Simulation summary

## L10 VRh, +2.25% shear strain between [110] and [001]
r²SCAN results
electronic density of states near the Fermi level (within about 0.2 eV): 1.040 states/eV per atom
mean carrier speed at the Fermi energy: 4.533 10⁵ m/s
E(ε) − E(0): 2.785 meV per atom
shear stress τ: 2.863 GPa